{"compound": "ordered Ge₀.₂₅Si₀.₇₅", "space_group": "P4̄m2", "system": "[100]–[001] shear strain: +3%", "method": "OFR2", "energy difference ΔE with respect to the unstrained lattice [meV atom⁻¹]": 4.339, "shear stress [GPa]": 2.272}
{"compound": "HfZr₂S₆", "space_group": "P3̄1m", "method": "HSEsol", "computed band-gap energy [eV]": 1.6}
{"compound": "beta-NiAl", "method": "LDA (VWN)", "N(E) within ~0.2 eV of EF [states/eV per atom]": 0.408, "mean Fermi speed [10⁵ m/s]": 7.112}
{"compound": "Sr₂CaSnTe₂Se₂", "space_group": "P2/m", "system": "[001]–[010] shear strain: +2.4%", "method": "MACE-MPA-0 (machine-learned potential)", "energy difference ΔE with respect to the unstrained lattice [meV atom⁻¹]": 1.365, "shear stress [GPa]": 0.558}
{"compound": "CdZnSe2", "space_group": "P-4m2", "system": "-1% biaxial strain in the (001) plane", "method": "PBEsol on HSE06 bands with spin–orbit coupling", "orientation-averaged electron mobility at 300 K [cm² V⁻¹ s⁻¹]": 731.7, "electron mobility μn (avg. in strained plane, T = 300 K) [cm² V⁻¹ s⁻¹]": 731.1, "μe,⊥(300 K) along the strain-plane normal [cm² V⁻¹ s⁻¹]": 732.9, "μh (300 K, directional average) [cm² V⁻¹ s⁻¹]": 77.72, "300 K average hole mobility in the plane of the applied strain [cm² V⁻¹ s⁻¹]": 88.44, "p-type carrier mobility at 300 K, perpendicular to the plane of applied strain [cm² V⁻¹ s⁻¹]": 56.27}
{"compound": "nine-layer rhombohedral BaRuO₃", "system": "uniaxially strained by -0.8% along [0001]", "method": "PET-MAD-S 1.6 (machine-learned potential)", "wavenumber of the lowest-lying optical phonon at the Brillouin zone centre (negative if imaginary) [1/cm]": 49.55}
{"compound": "theta-Al2O3", "space_group": "C2/m", "system": "+2.4% uniaxial strain along [100], other dimensions held", "experiment": "unstrained Al2O3 (α, R-3c): band gap = 8.7 eV (single crystal)", "method": "DD-PBE0", "computed smallest direct gap [eV]": 8.040}
{"compound": "Hf₂Nb₅VS₁₂", "space_group": "P1", "method": "r2SCAN-L", "effective mass of electrons [m0]": 0.75}
{"compound": "TaVNi6", "space_group": "Cmmm", "system": "+2% uniaxial strain along [100]", "method": "PET-OMAD-S (machine-learned potential)", "energy difference ΔE with respect to the unstrained lattice [meV atom⁻¹]": 3.908, "tension-positive uniaxial stress [GPa]": 5.393}
{"compound": "CaGaAlS4", "space_group": "P4/nbm", "method": "GGA-PBEsol", "harmonic mean of the directional hole effective masses [m0]": 0.753, "VRH shear modulus G [GPa]": 26.42, "Young's modulus (Voigt–Reuss–Hill average) [GPa]": 65.80, "elastic stiffness c11 [GPa]": 66.31, "elastic stiffness c12 [GPa]": 28.31}
{"compound": "NaZn₂AlSe₃S", "space_group": "Cm", "method": "r²SCAN", "ΔHf [eV per atom]": -1.0}
{"compound": "TiSn₃S₃Se₅", "space_group": "P3m1", "method": "r2SCAN+rVV10", "V/N [Å^3/atom]": 24}